Crystal; Case; Functional; Remark; Result
InS; sheet, two layers, turned 180°, S over S; PBE+D3(BJ); -; adhesion energy between the two layers 0.179 J/m^2
GeSb2S4; two-dimensional crystal, two layers, parallel, S over a deeper S; DFT (LDA); doubtful; workfunction 4.83 eV